First-principles data

Within LAK on r2SCAN geometries, an O atom (bonded to 2 Ga and 1 Zn; 3.62 Å from the defect) at interstitial H (charge -1; as a hydroxyl; nearest metals Zn at 2.6 Å, Zn at 2.6 Å, In at 2.7 Å, Ga at 2.8 Å and Ga at 3.1 Å) in amorphous InGaZnO₄ with a low mass density of 4.75 g cm⁻³ (remark: such values missed their lab check; a learned potential made the glass; metals trap two of the electrons, and in HSE06 such forms are almost never as stable as charge +1) is found to have a ¹⁷O QCC (C_Q) of 4.58 MHz.